Q: What does PBEsol on HSE06 geometries give for V_O in alpha-quartz germanium dioxide [P3121] (charge +1, spin 1/2, about C1 symmetry, nucleus: Ge with 3 O at 1.76 to 1.77 Å, with the most spin) (remark: this charge is never the stable one; the isotropic part lacks core polarization)?
A: The isotropic ⁷³Ge hyperfine coupling a is -579 MHz and the axial ⁷³Ge hyperfine coupling b (A∥ = a + 2b) is -19.3 MHz.

Task: estimate the r²SCAN on HSE06 geometries result for the V_Ge–V_Ge complex in germanium-I (at the measured lattice, charge -1, spin 1/2, about Cs symmetry, nucleus: Ge with 4 Ge at 2.45 to 2.54 Å, 3.97 Å from the atom with the most spin, mean of 2 alike) (remark: this charge is never the stable one; may be spin-contaminated; the isotropic part lacks core polarization).
Answer: isotropic ⁷³Ge hyperfine coupling a -12.0 MHz and axial ⁷³Ge hyperfine coupling b (A∥ = a + 2b) -1.58 MHz